indium aluminum bismuth antimonide (In$_2$Al$_3$BiSb$_4$) (#160), wavelength: 980, thickness: 1000, diameter: 20, bias: 1, gap: HSE06, bands: hse06 by HSE06, with r²SCAN's spin-orbit correction => calculated band gap in the photodiode 0.82 eV
silver metaborate (#9) by HSE06, with r²SCAN's spin-orbit correction => calculated band gap in the photodiode 2.76 eV
zinc tin selenide (ZnSnSe$_3$) (#20), wavelength: 470, thickness: 400, diameter: 20, bias: 0.8, gap: HSE06, bands: semilocal by HSE06, with r²SCAN's spin-orbit correction => calculated band gap in the photodiode 1.72 eV
wurtzite cadmium(II) selenide by HSE06, with r²SCAN's spin-orbit correction => calculated band gap in the photodiode 1.47 eV
magnesium arsenide (MgAs$_4$) (#14), wavelength: 850, thickness: 600, diameter: 5, bias: 1.2, gap: HSE06, bands: hse06 by HSE06, with r²SCAN's spin-orbit correction => calculated band gap in the photodiode 0.67 eV
ZrW2O8 (C2/m), wavelength: 193, thickness: 1200, diameter: 40, bias: 3, gap: HSE06, bands: semilocal by HSE06, with r²SCAN's spin-orbit correction => calculated band gap in the photodiode 4.64 eV
IrBeSbSe$_2$ (#29), wavelength: 430, thickness: 500, diameter: 20, bias: 1.2, gap: HSE06, bands: semilocal by HSE06, with r²SCAN's spin-orbit correction => calculated band gap in the photodiode 2.09 eV
SnGeSe$_4$ (#82), wavelength: 470, thickness: 500, diameter: 20, bias: 1.2, gap: HSE06, bands: semilocal by HSE06, with r²SCAN's spin-orbit correction => calculated band gap in the photodiode 2.15 eV
cadmium tin oxide (CdSn$_2$O$_5$) (#63), wavelength: 355, thickness: 2000, diameter: 80, bias: 5, gap: HSE06, bands: semilocal, shift: 0.15 by HSE06, with r²SCAN's spin-orbit correction and a shift set by hand (remark: with an input set by hand) => calculated band gap in the photodiode 2.29 eV
Cd4SeS3 (P-43m), wavelength: 405, thickness: 500, diameter: 20, bias: 1.2, gap: HSE06, bands: semilocal, shift: 0.51 by HSE06, with r²SCAN's spin-orbit correction and a shift set by hand (remark: with an input set by hand) => calculated band gap in the photodiode 2.41 eV
barium tin oxide (BaSn$_2$O$_5$) (#55), wavelength: 266, thickness: 1000, diameter: 30, bias: 2, gap: HSE06, bands: semilocal, hole mobility: 0.75 by HSE06, with r²SCAN's spin-orbit correction (remark: with an input set by hand) => calculated band gap in the photodiode 3.22 eV
monoclinic hafnium dioxide (#14), wavelength: 208, thickness: 1200, diameter: 40, bias: 3, gap: HSE06, bands: semilocal by HSE06, with r²SCAN's spin-orbit correction => calculated band gap in the photodiode 5.68 eV